Task: estimate the r2SCAN meta-GGA result for the (10-10) surface of ScZr2Zn6 (P6/mmm) (19.2 Å film).
Answer: density of states within about 0.2 eV of the Fermi level 0.827 states/eV per atom

Q: What does HSE06 hybrid DFT give for the (10-11) facet of CoAs2O6 (P-31m) (12.1 Å thick) (remark: not the ground state)?
A: The largest spin moment on one atom is 2.742 μB.

Q: What does r2SCAN meta-GGA give for the (11-20) facet of Cd3ZnS3Te (R3m) (4.1 Å thick)?
A: The electron affinity is 4.33 eV.

Task: estimate the LMBJ result for a substitutional hafnium impurity at the lutetium site (site 2 of 2) in X1-lutetium oxyorthosilicate (1/8 substitution) (remark: doubtful: differences from other cells or methods may come from unequal k-meshes, smearings or other settings).
Answer: largest spin moment on one atom 0.647 μB

Q: What does DFT (PBEsol) give for Si substituting for Sb in BaRh2Sb (R-3m) (1 in 8)?
A: The substitution energy is -0.06 eV.

Task: estimate the DFT (PBEsol) result for Sc7Co2S2 (Imm2).
Answer: density of states within about 0.4 eV of the Fermi level 0.826 states/eV per atom

Task: estimate the HSE06 hybrid DFT result for a neutral missing zinc atom (site 1 of 4) in HgZn2SeTe2 (Pm) (24-site supercell).
Answer: calculated widest gap near the Fermi level 1.176 eV and calculated gap between filled and empty levels 0.000 eV

Task: estimate the vdW-DF-cx result for anti-CdI2-type dititanium oxide (P-3m1).
Answer: density of states within about 0.4 eV of the Fermi level 0.416 states/eV per atom

Task: estimate the SOGGA result for a substitutional antimony impurity at the tin site in Zr5Sn3 (P63/mcm) (1/12 substitution) (remark: doubtful: it includes the strain energy of another functional's geometry).
Answer: substitution energy -0.35 eV

Q: What does DFT-LDA give for Cd substituting for Sc in ScIn2GaN4 (Cm) (1 in 4) (remark: doubtful: it includes the strain energy of another functional's geometry)?
A: The substitution energy is 6.06 eV.

Task: estimate the r2SCAN meta-GGA result for Sb substituting for Se (next to 2 Bi, 1 La and 3 Li) in Li2LaBiSe4 (P2/m) (1 in 16) (remark: doubtful).
Answer: net spin moment of the cell 0.111 μB and largest spin moment on one atom 0.046 μB

Task: estimate the r2SCAN meta-GGA result for Sc4Zr5 (I4/mmm).
Answer: density of states within about 0.2 eV of the Fermi level 1.302 states/eV per atom

Task: estimate the DFT (PBEsol) result for Cl substituting for S (site 1 of 3) in Ba2TeS4 (P21/m) (1 in 16).
Answer: calculated widest gap near the Fermi level 1.125 eV and calculated gap between filled and empty levels 0.000 eV

Q: What does PET-OMat-S (machine-learned potential) give for TaTiSi3C5 (Cm)?
A: The shear modulus (Hill average) is 80.01 GPa, the Young's modulus (Hill average) is 210.1 GPa, the highest zone-centre vibration of the computed cell is 767.5 cm⁻¹, the energy of mixing from Ti2Si3C5 and Ta2Si3C5 in the Cm structure is -17.34 meV/atom, the Poisson's ratio (Hill average) is 0.313 and the longitudinal speed of sound in a polycrystal is 7.476 km/s.

Task: estimate the PET-MAD-S 1.6 (machine-learned potential) result for the (10-10) facet of YCuZn (P-62m) (12.2 Å thick).
Answer: surface energy 1.54 J/m2

Q: What does HISS give for a substitutional tellurium impurity at the silicon site (site 2 of 3) in HP2-silicon disulfide (1/12 substitution)?
A: The calculated widest gap near the Fermi level is 2.465 eV and the calculated gap between filled and empty levels is 2.465 eV.

Q: What does TASK give for tetragonal dichromium boride?
A: The density of states within about 0.4 eV of the Fermi level is 0.724 states/eV per atom.

Task: estimate the r2SCAN meta-GGA result for the (010) surface of Ca2Pd2Ge (C2/c) (11.2 Å film).
Answer: density of states within about 0.2 eV of the Fermi level 0.478 states/eV per atom

Q: What does DFT (PBEsol) give for a neutral N vacancy in Ti2BN (Cmcm) (32-atom cell)?
A: The density of states within about 0.4 eV of the Fermi level is 0.416 states/eV per atom.

Task: estimate the TASK result for the (11-20) facet of Hg2ZnSe3 (P3m1) (10.5 Å thick).
Answer: calculated smallest direct gap 1.370 eV

Q: What does DFT (PBEsol) give for strontium pyrovanadate (C2/m) (remark: doubtful)?
A: The mean electron mass is 2.09 m_e.

Q: What does r2SCAN meta-GGA give for the (001) facet of AuCuIn (I4/mmm) (13.6 Å thick)?
A: The work function is 4.31 eV.

Q: What does DFT (PBEsol) give for the (100) facet of CaRhSi (P4/nmm) (8.2 Å thick)?
A: The density of states within about 0.2 eV of the Fermi level is 0.570 states/eV per atom.

Task: estimate the r2SCAN meta-GGA result for the (010) facet of Sc4CN (C2/m) (8.1 Å thick).
Answer: density of states within about 0.2 eV of the Fermi level 0.881 states/eV per atom

Task: estimate the r2SCAN meta-GGA result for FrKCl2 (R-3m).
Answer: volume 37.9 Å³/atom

Task: estimate the DFT (PBEsol) result for a neutral Sc vacancy in MgSc2In (Pmmm) (32-atom cell, from the pure elements).
Answer: defect formation energy 1.75 eV

Task: estimate the r2SCAN meta-GGA result for AuAg2In (P-3m1).
Answer: lattice constant a 3.061 Å, lattice constant c 9.319 Å, density 11.59 g/cm³, mean distance to the nearest neighbour 2.896 Å and shortest distance between two atoms 2.868 Å

Q: What does r²SCAN+SOC give for a substitutional lutetium impurity at the yttrium site in Y3Sc2Sb3 (P63/mcm) (1/12 substitution) (remark: doubtful: it includes the strain energy of another functional's geometry)?
A: The substitution energy is 0.30 eV.

Q: What does HSE06 hybrid DFT give for a neutral cobalt-on-yttrium antisite defect in YCoBN (P4/nmm) (relative to the pure elements, supercell of 32 atoms) (remark: doubtful: it includes the strain energy of another functional's geometry)?
A: The defect formation energy is 3.49 eV.

Q: What does DFT-LDA give for the (110) surface of TaMnRuGa (F-43m) (8.5 Å film)?
A: The density of states within about 0.2 eV of the Fermi level is 0.760 states/eV per atom, the spin polarisation near the Fermi level is -33.36 % and the largest spin moment on one atom is 2.659 μB.

Task: estimate the HSE06 hybrid DFT result for a substitutional hafnium impurity at the titanium site in MgTiCu4 (F-43m) (1/4 substitution) (remark: doubtful: it includes the strain energy of another functional's geometry).
Answer: substitution energy -0.60 eV

Task: estimate the r²SCAN+D3(BJ) result for a substitutional yttrium impurity at the thorium site in ThOI2 (R3m) (1/7 substitution).
Answer: calculated widest gap near the Fermi level 1.914 eV and calculated gap between filled and empty levels 0.000 eV